A germanium-on-aluminum substitution (Ge(Al)) in beta-aluminum fluoride (Wyckoff position 8d at (0.25, 0.25, 0), chemical potential limit that minimizes the defect formation energy) was studied in r²SCAN with HSE06 band edges (remark: further charges may be stable), where its formation energy with Fermi level in mid gap equals 0.45 eV.
A phosphorus-on-silicon substitution (P(Si)) in Mg3SrSiN4 [I41/a] (under the most favorable growth conditions for the defect) was studied in r²SCAN with HSE06 band edges, where its formation energy with Fermi level in mid gap equals -0.23 eV.